Calculated properties

When TaWMoP3 [R3] is calculated with GAM, the calculated bandgap is 0.00 eV. When Mg3ZnO4 [P-6m2] is calculated with DFT-HSE06, the calculated bandgap is 4.11 eV.